Calculated properties

Task: estimate the DFT (r2SCAN) result for the (211) LaLuO$_6$Sc$_2$ surface [No. 26].
Answer: surface energy per unit area 1.31 J/m²

Task: estimate the DFT (r2SCAN) result for the (0001) Ba$_2$Pd$_2$Sr surface [No. 148].
Answer: surface energy per unit area 0.47 J/m²

Task: estimate the DFT (r2SCAN) result for the (101) facet of sodium orthostannate (Na$_4$SnO$_4$) [No. 2].
Answer: surface energy per unit area 0.60 J/m²

Q: What does DFT (r2SCAN) give for the (010) Hf$_2$Pt$_6$Ta surface [No. 63]?
A: The surface energy per unit area is 1.71 J/m².

Task: estimate the DFT (r2SCAN) result for the (001) CoGeNiSbZr$_2$ surface [No. 24] (no spin).
Answer: surface energy per unit area 1.95 J/m²

Task: estimate the r2SCAN+rVV10 result for the (10-14) F$_8$SSi surface [No. 146] (remark: may be polar).
Answer: surface energy per unit area 0.22 J/m²

Task: estimate the DFT (r2SCAN) result for the (001) AlFeNbRu surface [No. 129] (no spin).
Answer: surface energy per unit area 3.16 J/m²

Q: What does r2SCAN+rVV10 give for the (110) Cd$_3$HgSe$_4$ surface [No. 31]?
A: The surface energy per unit area is 0.38 J/m².

Q: What does DFT (r2SCAN) give for the (2-1-12) surface of BaMgMn2O6 [P-31m]?
A: The surface energy per unit area is 0.88 J/m².

Q: What does DFT (r2SCAN) give for the (10-10) surface of GdYCu2O4 [P-3m1]?
A: The surface energy per unit area is 0.83 J/m².

Q: What does DFT-PBEsol give for the (010) surface of CaGa3AlThN6 [P1] (remark: may be polar)?
A: The surface energy per unit area is 1.60 J/m².

Q: What does DFT (r2SCAN) give for the (001) surface of Fe8Co3Cu [P4/mmm]?
A: The surface energy per unit area is 2.36 J/m².